Computed values

r²SCAN+rVV10 run on α-cristobalite SiO2(101) surface with 4.9 single silanol groups per nm², band of the C-H stretch of CH bonded to two C and O (2 modes per cell) at the reacting site after the step O-SiMe3* + [AlMe2(OiPr)]2 → O-Al2Me3(OiPr)2* + SiMe4 (earlier: SiMe3(NMe2) binds at O-H and loses NMe2 as HNMe2), lateral cell size 1.6 nm² (remark: not checked against measurements; the product may have lower forms) finished: per-cell infrared absorption intensity for light polarized normal to the surface = 9.5 km/mol